We ran r2SCAN+rVV10 on Zr6MnSn2 (P-62m, no. 189) and found that its electronic DOS in a window of about ±0.4 eV centered on the Fermi energy is 0.964 states/eV per atom.

When AgCrTeF2 (P2/m, no. 10) is calculated with vdW-DF2, the electronic DOS in a window of about ±0.4 eV centered on the Fermi energy is 0.237 states/eV per atom, the spin polarization near the Fermi level is 47.70 % and the highest spin magnetic moment among all atomic sites is 3.164 Bohr magnetons.

We ran OFR2 on Ni5InP (P4/mmm, no. 123) and found that its electronic DOS in a window of about ±0.4 eV centered on the Fermi energy is 0.424 states/eV per atom.

We ran DFT (PBEsol) on substitutional niobium on the nickel site (NbNi) in L12 Ni3Ge (Pm-3m, no. 221) (1 in every 24 substituted) and found that its electronic DOS in a window of about ±0.4 eV centered on the Fermi energy is 0.681 states/eV per atom.

We ran r2SCAN+rVV10 on SrCoRuGe2 (I-4m2, no. 119) and found that its electronic DOS in a window of about ±0.4 eV centered on the Fermi energy is 0.497 states/eV per atom.

We ran N12 on substitutional aluminum on the zinc site (AlZn) in YRh2Zn3 (P6/mmm, no. 191) (1 in every 18 substituted) and found that its electronic DOS in a window of about ±0.4 eV centered on the Fermi energy is 0.640 states/eV per atom.

We ran HSE06 hybrid DFT on Pb substituting for As in BaRh2GaAs (I4mm) (1 in 5) and found that its electronic DOS in a window of about ±0.4 eV centered on the Fermi energy is 0.249 states/eV per atom.

When LuZn12 (C2/m, no. 12) is calculated with HSE06 hybrid DFT, the electronic DOS in a window of about ±0.4 eV centered on the Fermi energy is 0.192 states/eV per atom.

We ran r2SCAN+D3(BJ)-ATM on a neutral vacant sulfur site (VS) (site 1 of 5) in Hf2Zr2TaS10 (P-3m1, no. 164) (45 atoms per supercell) and found that its electronic DOS in a window of about ±0.4 eV centered on the Fermi energy is 0.321 states/eV per atom.

We ran r2SCAN meta-GGA on CaCuO2 (Cmmm, no. 65) and found that its electronic DOS in a window of about ±0.4 eV centered on the Fermi energy is 0.272 states/eV per atom.

When a neutral vacant iridium site (VIr) in ZrIr2Zn (Fm-3m, no. 225) (32 atoms per supercell) is calculated with HSE06 hybrid DFT, the electronic DOS in a window of about ±0.4 eV centered on the Fermi energy is 0.204 states/eV per atom.

When substitutional indium on the magnesium site (InMg) (10-fold site) in SrMg5Zn2 (Immm, no. 71) (1 in every 15 substituted) is calculated with DFT (PBEsol), the electronic DOS in a window of about ±0.4 eV centered on the Fermi energy is 0.463 states/eV per atom.

We ran HSE12 on neutral germanium on the iridium site (GeIr) (site 3 of 3) in Sr2Ir4GeSb3 (P-4m2, no. 115) (30 atoms per supercell) and found that its electronic DOS in a window of about ±0.4 eV centered on the Fermi energy is 0.325 states/eV per atom.

We ran OFR2 on a neutral vacant tin site (VSn) in Y6CoSn2 (P31m, no. 157) (27 atoms per supercell) and found that its electronic DOS in a window of about ±0.4 eV centered on the Fermi energy is 1.234 states/eV per atom.

When a neutral boron interstitial (B_i) in Zr2InC (R-3m, no. 166) (52 atoms per supercell) is calculated with mTASK, the electronic DOS in a window of about ±0.4 eV centered on the Fermi energy is 0.268 states/eV per atom.

When a neutral carbon self-interstitial (C_i) in Ti2GaC (R-3m, no. 166) (64 atoms per supercell) is calculated with DFT-LDA, the electronic DOS in a window of about ±0.4 eV centered on the Fermi energy is 0.419 states/eV per atom.